crystal & space group & case & theory & remark & result \\
\hline
amorphous InGaZnO$_{4}$ surface with OH at an areal density of 6.9 nm⁻² & - & Sn atom (bonded to 4 N, and to O of the surface) of intact adsorbed Sn(NMe2)4, coverage 0.86 per nm² & r2SCAN on r2SCAN+rVV10 geometries & one small patch, and a learned potential made the glass; the surface is metastable, as it has a lower form; at best metastable, as a reacted form is lower & Bader charge of Sn (ground state) 2.17 e; Bader charge of Sn (with the core hole, counting its charge) 2.36 e; adsorbate's gain of Bader electrons with the core hole (which overstates the charge transfer) 0.21 \\
association complex formed by NbBr$_{5}$ and AlI$_{3}$ in the gas phase before they exchange ligands to yield NbBr$_{4}$I and AlBrI$_{2}$ & - & singlet & PW6B95-D3(BJ)//ωB97X-D3(BJ) & not checked against measurements & enthalpy at 298 K relative to the separated reactants -60.3 kJ/mol \\
CF$_{2}$ adsorbed on an α-cristobalite SiO$_{2}$(101) slab carrying 4.9 F per nm² & - & coverage 0.61 per nm², intact & r2SCAN+rVV10 & not checked against measurements; at best metastable, as a reacted form is lower in r2SCAN+rVV10 & adsorption energy (negative if bound) -0.25 eV \\
wurtzite ZnO with Li on 25% of the cation sites and B on 25% of the cation sites & - & stress-free, one quasi-random Zn24Li12B12O48 cell & r2SCAN+rVV10 & not checked against measurements & electromechanical coupling kt² 8.3 % \\
amorphous indium-zinc oxide (1:5 In:Zn) & - & metal with the most spin at interstitial H (charge 0; with a neutral H atom or a hole on O) & r²SCAN & a learned potential made the glass; the isotropic part lacks core polarization; such forms are almost never the stable ones; some sites aren't minima in HSE06; some sites ionize in HSE06 & isotropic ⁶⁷Zn hyperfine coupling (mean over 10 sites where that is Zn) -32.0 MHz; isotropic ⁶⁷Zn hyperfine coupling (lowest of 10 sites where that is Zn) -52.0 MHz; isotropic ⁶⁷Zn hyperfine coupling (highest of 10 sites where that is Zn) 2.0 MHz; scatter (1σ) of the isotropic ⁶⁷Zn hyperfine coupling (over 10 sites where that is Zn) 17 MHz \\
the gas-phase ion-pair formation e⁻ + Sn(NH2)3 → Sn(NH2)2⁺ + NH2⁻ + e⁻ & - & - & PBE0-D3(BJ)//ωB97X-D3(BJ) & not checked against measurements & thermochemical threshold energy at 0 K 9.08 eV \\
Al(CH$_{3}$)$_{3}$(ads) on Al$_{3}$Ti(110) with Al termination & - & - & detailed balance with unit sticking on optB88-vdW//rev-vdW-DF2 & the same calculation in rev-vdW-DF2 missed its lab check on binding energies; some starts fell apart, so it may be short-lived & log10 of the desorption rate constant in s⁻¹ (200 °C) 9.4; log10 of the desorption rate constant in s⁻¹ (300 °C) 10.8; log10 of the desorption rate constant in s⁻¹ (400 °C) 11.9 \\
Nb-doped In$_{2}$O$_{3}$ (Ia-3, 9.5×10²⁰ cm⁻³, 3.12% of In sites substituted) & - & periodic array of neutral dopants, site beside 6 O, at the undoped r2SCAN lattice, site symmetry 2, no spin-orbit coupling & r²SCAN & not checked against measurements; another form is close in energy, and other methods may prefer it; the mass is rough, as the band is strongly mixed & band velocity relative to the undoped band's (corrected for the array's band folding, at the Fermi surface) 0.75 \\
solid SnF$_{4}$ & I4/mmm & etch reaction SnF4(s) + 4 Hacac(g) → Sn(acac)4(g) + 4 HF(g) & RPBE//r2SCAN+rVV10 & only r2SCAN+rVV10 has a lab check's verdict & overall reaction energy per atom removed 2.44 eV \\
bare W(110) surface & - & reaction Hf(NEtMe)4 → C12H31HfN4* + H* (by C-H scission; Hf(NEtMe)4 = tetrakis(ethylmethylamido)hafnium) at a full inhibitor layer of (dimethylamino)trimethylsilane (bound by SiMe3(NMe2) → SiC5H14N* + ½ H2; 2.0 per nm²), 1.48 nm² cell, gas at 10 Pa & transition-state theory on optB88-vdW//r2SCAN+rVV10 & not checked against measurements; assumes that the H is carried off; its electronic state is in doubt; the inhibitors move aside, over an unknown barrier; with estimated vibrations & log10 of the net rate per site in s⁻¹, ignoring competing reactions (150 °C) -10.2; log10 of the net rate per site in s⁻¹, ignoring competing reactions (250 °C) -9.7; log10 of the net rate per site in s⁻¹, ignoring competing reactions (350 °C) -9.2 \\
a-TiO$_{2}$ slab with 4.1 surface OH per nm² & - & bis(ethylcyclopentadienyl)ruthenium adsorbed on a full inhibitor layer of butylphosphonic acid (bound by BuPO3H2 + OH* → PC4H10O3* + H2O; 3.4 per nm²), less one molecule per cell,, 1.46 nm² cell & transition-state theory on r2SCAN+rVV10 & not checked against measurements; one patch of a glass that a learned potential made; the reference layer relaxed to a lower form; with estimated vibrations & log10 of the prefactor of molecular desorption in s⁻¹ (250 °C) 18.2 \\
gas-phase reaction HfH → Hf + H & - & - & a collision-limit estimate on ωB97M(2)//PBE0-D3(BJ) & not checked against measurements; spin-orbit coupling is treated only roughly & log10 of an upper bound on the high-pressure rate constant in s⁻¹ (200 °C) -11.7; log10 of an upper bound on the high-pressure rate constant in s⁻¹ (300 °C) -7.1; log10 of an upper bound on the high-pressure rate constant in s⁻¹ (400 °C) -3.8 \\